First-principles data

We ran RPBE on the (100) surface of InGaTe5 (space group I-4) (15.9 Å film) and found that its conduction band minimum below the vacuum level is 4.3 eV. When a nanosheet of 1T-platinum disulphide (space group P3̄m1) (1 layer thick) is calculated with HSE06@PBE, the conduction band minimum below the vacuum level is 4.3 eV. We ran PBE+D3(BJ) on a nanosheet of h-gallium monotelluride (layer count 3) and found that its conduction band minimum below the vacuum level is 4.2 eV. When a sheet of WMoTe4 (space group Cm) (3 layers) is calculated with HSE06 (remark: doubtful), the conduction band minimum below the vacuum level is 3.7 eV. We ran PBEsol on the (100) surface of RbAuI3 (space group C2/m) (11.7 Å film) and found that its conduction band minimum below the vacuum level is 4.4 eV. We ran r2SCAN on the (1 1 0) surface plane of zinc blende aluminum monophosphide (film thickness 7.8 Å) and found that its conduction band minimum below the vacuum level is 4.3 eV. We ran PBE+D3(BJ) on the (112̄0) surface plane of rhombohedral ordered Cd₀.₅Zn₀.₅Te (space group R3m) (film thickness 6.8 Å) and found that its conduction band minimum below the vacuum level is 3.4 eV. When the (112̄0) surface plane of trigonal InAl₂As₃ (space group P3m1) (film thickness 4.1 Å) is calculated with HSE06@PBE, the conduction band minimum below the vacuum level is 3.4 eV. When the (0001) surface plane of beta-tritin tetranitride (space group P6₃/m) (film thickness 6.9 Å) is calculated with r2SCAN, the conduction band minimum below the vacuum level is 5.5 eV. We ran r²SCAN+D3(BJ) on a sheet of α-MgCl2 (space group R-3m) (2 layers) and found that its conduction band minimum below the vacuum level is 1.7 eV. We ran PBE on the (110) surface of CsTlClI (space group P4mm) (3.5 Å film) and found that its conduction band minimum below the vacuum level is 2.1 eV. We ran HSE06@PBE on the (0 0 1) surface plane of orthorhombic MgHf₂O₅ (space group Cmcm) (film thickness 15.5 Å) and found that its conduction band minimum below the vacuum level is 1.5 eV. We ran PBEsol on a nanosheet of antimony monophosphide (SbP) (+4.5% in-plane biaxial strain) (remark: doubtful) and found that its conduction band minimum below the vacuum level is 4.3 eV. We ran rev-vdW-DF2 on a nanosheet of Bi₅SbTe₉ and found that its conduction band minimum below the vacuum level is 4.6 eV. When the (112̄0) surface plane of trigonal B₂NP (space group P3m1) (film thickness 7.2 Å) is calculated with PBE, the conduction band minimum below the vacuum level is 3.9 eV. When a nanosheet of 3R-molybdenum(IV) selenide (layer count 5) is calculated with HSE06@PBE (remark: doubtful), the conduction band minimum below the vacuum level is 3.6 eV. We ran LDA on the (0 1 0) surface plane of monoclinic Sc₂AlIn₃N₆ (space group C2/m) (film thickness 14.3 Å) and found that its conduction band minimum below the vacuum level is 3.6 eV. We ran PBE on the (0 1 0) surface plane of orthorhombic yttrium(III) fluoride (YF₃) (space group Pnma) (film thickness 3.5 Å) and found that its conduction band minimum below the vacuum level is 2.3 eV. We ran AM05 on the (112̄0) surface plane of rhombohedral ordered Mg₀.₅Zn₀.₅O (space group R3m) (film thickness 4.8 Å) and found that its conduction band minimum below the vacuum level is 3.0 eV. We ran PBEsol+D3(BJ) on a (110)-oriented film of indium monoantimonide (InSb) (film thickness ~9 Å) and found that its conduction band minimum below the vacuum level is 3.7 eV. When the (1 0 0) surface plane of alpha-cristobalite silicon(IV) oxide (film thickness 7.6 Å) is calculated with PBE, the conduction band minimum below the vacuum level is 2.5 eV. Measurements on SiO2 (phase not stated) find an electron affinity of 0.9 eV. We ran PBE0@PBE on the (0 1 0) surface plane of orthorhombic ditantalum pentoxide (Ta₂O₅) (space group Cmmm) (film thickness 19.5 Å) and found that its conduction band minimum below the vacuum level is 3.7 eV. In the lab, Ta2O5 (phase not stated) shows an electron affinity of 3.3 eV. When the (112̄0) surface plane of wurtzite cadmium(II) telluride (film thickness 9.2 Å) is calculated with HSE06@PBE, the conduction band minimum below the vacuum level is 3.4 eV. When CdTe (F-43m) is measured, the electron affinity is 4.28 eV (p-type). When the (0 0 1) surface plane of baddeleyite-type TaNO (film thickness 7.6 Å) is calculated with SCAN, the conduction band minimum below the vacuum level is 5.0 eV.